First-principles data

Calculations on C18H12MnNO7 in P-1 with r²SCAN+rVV10 yield an atomic volume of 10.7 A^3/atom.